{"compound": "O vacancy with added H near the interface of SiO2 on 4H-SiC(11-20)", "system": "in the amorphous SiO2, 0.6 Å away from interface 1", "method": "HSE06 hybrid DFT", "remark": "one site in one model; a metastable level; the passivant doesn't stay bonded at the defect; this method missed its lab check", "transition level above valence band of 4H-SiC (+1/0) [eV]": 1.72, "transition level above valence band of 4H-SiC (0/-1) [eV]": 1.66}